First-principles data

compound	space group	system	method	remark	result
NbRuSr2O6	I4/m	under uniaxial strain of -3% in the [110] direction, other dimensions fixed	PBE	-	net magnetization 0.1 μ_B/atom
CoSe	P6_3/mmc	-1.2% [0001] uniaxial strain	r2SCAN	doubtful	Fermi-surface average of vF 2.924 10⁵ m/s
ordered Ba0.5Sr0.5ZrO3	Amm2	-3% equibiaxial strain in (100)	rigid-ion Morse (force field)	-	average volume per atom 14 Å³ per atom
AlCo2Mo	P4/mmm	-	PBE	-	Debye temperature from elastic constants 571.5 K
SnZrSr2O6	I4/m	+1.5% equibiaxial strain in (001)	r2SCAN	-	lattice constant a 5.829 Å; lattice constant c 8.206 Å; mass density 5.732 g cm⁻³; average nearest-neighbor distance 2.181 Å; distance from oxygen to the closest atom in its first coordination shell 2.038 Å; longest O–X distance (X = first-shell neighbor) 2.109 Å
Zn2As2O7	C2/m	-	PBE0@PBE	-	calculated lowest direct band-gap energy E_dir 4.699 eV
Bi2O2Se	I4/mmm	-	GW (G0W0 from PBE)	-	calculated lowest direct band-gap energy E_dir 1.841 eV
Ge3S2Se	P-3m1	-	PBE	-	average volume per atom 22 Å³ per atom
ordered Al0.25In0.75P0.25As0.75	Pm	under an applied pressure of 3 GPa	PBE	doubtful	direction-averaged hole mass mh (harmonic mean) 0.095 m_e
Zn2ScS3F	P-6m2	-	PBEsol	-	direction-averaged hole mass mh (harmonic mean) 0.597 m_e
CsAuBr2Cl	Cm	-	PBE	-	calculated lowest direct band-gap energy E_dir 0.728 eV
Sn2Mn5Ti	Amm2	-1.5% equibiaxial strain in (100)	PBE	doubtful	net magnetization 1.1 μ_B/atom